Calculated properties

## cubic Co (space group Fm3̄m, cubic), N hopping between interstitial positions, ferromagnetic state
r2SCAN + harmonic transition-state theory on rescaled RPBE geometries and vibrations results
remark: the same calculation in RPBE missed its lab check on diffusivities; this functional tends to overestimate metals' moments
log₁₀ D (D in m²/s) at 100 °C: -27.5
log₁₀ D (D in m²/s) at 400 °C: -18.0
log₁₀ D (D in m²/s) at 800 °C: -13.6
effective activation energy of diffusivity, −k_B d(ln D)/d(1/T), at 400 °C: 1.57 eV
common logarithm of the diffusion frequency factor D₀ in m²/s at 400 °C: -6.2

## NiSi (space group Pnma), He migration by the interstitial mechanism, on the way He takes a site of Si and pushes that atom out, in the slowest direction, along [100]
r2SCAN+rVV10 + harmonic transition-state theory on rescaled r2SCAN geometries and vibrations results
remark: not checked against measurements; most of the impurity would be trapped at vacancies, so a measured diffusivity would be lower
log₁₀ D (D in m²/s) at 100 °C: -20.3
log₁₀ D (D in m²/s) at 400 °C: -13.9
log₁₀ D (D in m²/s) at 800 °C: -11.0
effective activation energy of diffusivity, −k_B d(ln D)/d(1/T), at 400 °C: 1.06 eV
common logarithm of the diffusion frequency factor D₀ in m²/s at 400 °C: -6.0

## cubic Ir (space group Fm3̄m, cubic), Cl hopping between interstitial positions
RPBE + harmonic transition-state theory on rescaled r2SCAN geometries and vibrations results
remark: not checked against measurements; the small cell strains the interstitial, raising its energy; the small cell strains the saddle, raising its energy; most of the impurity would be trapped at vacancies, so a measured diffusivity would be lower
log₁₀ D (D in m²/s) at 100 °C: -31.8
log₁₀ D (D in m²/s) at 400 °C: -20.5
log₁₀ D (D in m²/s) at 800 °C: -15.2
effective activation energy of diffusivity, −k_B d(ln D)/d(1/T), at 400 °C: 1.89 eV
common logarithm of the diffusion frequency factor D₀ in m²/s at 400 °C: -6.3